DFT results

Calculations on GeOs$_{3}$RuSn$_{3}$ [P1] with SCAN (remark: doubtful: it includes the strain energy of another functional's geometry) yield an energy of mixing from Ru4GeSn3 and Os4GeSn3 in the R3 structure of -8.672 meV/atom.